* O interstitial near the interface of noncrystalline SiO₂ on noncrystalline InGaZnO₄ (model 2), 6.3 Å into the amorphous InGaZnO4 from interface 2, bonded to 1 Ga + 1 In + 1 Zn at charge +2, bonded to 1 Ga + 1 In + 1 Zn at charge -2: r2SCAN meta-GGA (remark: one site in one model; the defect moves or rebonds away from this site; its depth differs with its charge; the same calculation in HSE06 missed its lab check) effective correlation energy U_eff at charge state 0 0.75 eV
* O-vacancy defect near the interface between Si₂N₂O and Si(001), z = 1.8 Å into a-Si₂N₂O (z = 0 at interface 2), bonding neighbors: 2 Si: TASK (remark: one site in one model; the defect moves or rebonds away from this site; its rebonding leaves an atom further out short of a bond; the same calculation in HSE06 missed its lab check) effective correlation energy U_eff at charge state +1 1.76 eV
* substitutional N on the O site in amorphous Ga-Zn-O (Ga:Zn = 2:1), site-averaged value: DD-PBE0 (remark: a learned potential made the glass; not checked against measurements, and a related check on crystals missed; a single hole may be bound too weakly) effective Hubbard correlation energy U of the defect 0.19 eV
* oxygen vacancy near the a-La₂O₃/a-HfO₂ interface, 0.4 Å deep in the a-HfO₂ layer measured from interface 2, bonded to 3 Hf and 1 La: HISS (remark: one site in one model; not converged with the cell's size; the same calculation in HSE06 missed its lab check) effective correlation energy U_eff at charge state 0 0.67 eV, effective correlation energy U_eff at charge state -1 0.18 eV
* N on O's site near the interface of Al2O3 on Al0.25Ga0.75N(0001), 1.7 Å into the amorphous Al2O3 from interface 2, the N face, (000-1), of Al0.25Ga0.75N against Al2O3, at a site bonded to 3 Al: HISS (remark: one site in one model; the defect moves or rebonds away from this site; the same calculation in HSE06 missed its lab check) effective correlation energy U_eff at charge state 0 1.07 eV
* interstitial O in amorphous InGaZnO4, at a site where it rests at charge 0 as a peroxide ion, with O bonded to Ga at 2.00 Å, Zn at 2.28 Å, and O bonded to Ga at 1.93 Å, Zn at 2.14 Å, In at 2.43 Å: HSE06 hybrid DFT (remark: a learned potential made the glass; not checked against measurements, and a related check on crystals missed; a single hole may be bound too weakly; one site in one model) effective Hubbard correlation energy U of the defect -0.43 eV
* In on Hf's site near the interface of amorphous HfO2 on amorphous InGaZnO4, 0.4 Å into the amorphous HfO2 from interface 1, at a site bonded to 6 O: r2SCAN meta-GGA (remark: one site in one model; includes a wider rearrangement of the stack; involves a charge at which the stack's own anions bond to each other; not converged with the cell's size; the same calculation in HSE06 missed its lab check) effective correlation energy U_eff at charge state 0 -0.27 eV
* vacancy on the Si site near the interface of SiO₂ on the polar faces of 4H-polytype SiC, model 4, within the 4H-SiC layer, 1.3 Å from its C-polar (0001̄) face adjoining SiO₂ at interface 2, site bonded to 4 C: r2SCAN meta-GGA (remark: one site in one model; the defect moves or rebonds away from this site; the same calculation in HSE06 missed its lab check) effective correlation energy U_eff at charge state -2 0.37 eV
* Ga vacancy near the SiO₂ interface on both polar faces of Al₀.₂₅Ga₀.₇₅N, 1.2 Å into the Al₀.₂₅Ga₀.₇₅N from interface 2 (N-face (0001̄) Al₀.₂₅Ga₀.₇₅N against SiO₂), site bonded to 4 N: HISS (remark: one site in one model; includes a wider rearrangement of the stack; not converged with the cell's size; the same calculation in HSE06 missed its lab check) effective correlation energy U_eff at charge state +1 0.31 eV
* O vacancy near the interface of orthorhombic HfO₂(100) on amorphous SiO₂, 0.6 Å deep in the a-SiO₂ layer measured from interface 1, bonded to 1 Hf and 1 Si: TASK (remark: one site in one model; the same calculation in HSE06 missed its lab check) effective correlation energy U_eff at charge state +1 -1.86 eV, effective correlation energy U_eff at charge state 0 3.02 eV
* O interstitial near the amorphous ZrO₂/amorphous Al₂O₃ interface, site in a-Al₂O₃ at 5.1 Å from interface no. 2, bound to 2 O in the +2 state and to 3 Al in the -2 state: TASK (remark: one site in one model; the defect moves or rebonds away from this site; its depth differs with its charge; the same calculation in HSE06 missed its lab check) effective correlation energy U_eff at charge state +1 -0.32 eV, effective correlation energy U_eff at charge state 0 0.98 eV
* O_i in a-In-Ga-O (In:Ga = 1:2), site hosting a peroxide anion at net defect charge 0, cation–O distances 1.93 Å (Ga) and 2.58 Å (In) for one atom, 2.09 and 2.22 Å (both In) for the other: r2SCAN meta-GGA (remark: a learned potential made the glass; not checked against measurements, and a related check on crystals missed; a single hole may be bound too weakly; one site in one model) effective Hubbard correlation energy U of the defect -0.60 eV
* interstitial O₂ molecule in a-InGaZnO of composition In:Ga:Zn = 2:1:3, next to a void, where at charge 0 it settles as molecular O₂ in the triplet state, one O lacking metal bonds and the other forming a 2.39 Å bond to Zn: HISS (remark: a learned potential made the glass; not checked against measurements, and a related check on crystals missed; one site in one model; includes a lasting rearrangement of the glass) effective Hubbard correlation energy U of the defect 0.23 eV
* near-interface In vacancy at Al₂O₃ on In-terminated InP(001), site 0.2 Å inside InP from interface 1, where the upper (001) face of InP, terminated by cations, meets Al₂O₃, with 3 O and 2 P nearest neighbours: HSE06 hybrid DFT (remark: one site in one model; the defect moves or rebonds away from this site; includes a wider rearrangement of the stack; this method missed its lab check) effective correlation energy U_eff at charge state +2 -1.65 eV, effective correlation energy U_eff at charge state +1 3.24 eV
* near-interface V_Si in the Si(001)/SiO₂ system, interface model 3, 7.6 Å deep on the Si side of interface 1, 4 Si bonds at the site: r2SCAN meta-GGA (remark: one site in one model; the same calculation in HSE06 missed its lab check) effective correlation energy U_eff at charge state +1 0.43 eV, effective correlation energy U_eff at charge state 0 0.34 eV, effective correlation energy U_eff at charge state -1 0.35 eV, effective correlation energy U_eff at charge state -2 0.59 eV
* N on Si's site near the interface of pseudomorphic Si0.75Ge0.25 on Si(001), 7.2 Å deep on the Si side of interface 1, 4 Si bonds at the site: HSE06 hybrid DFT (remark: one site in one model; this method missed its lab check) effective correlation energy U_eff at charge state 0 0.44 eV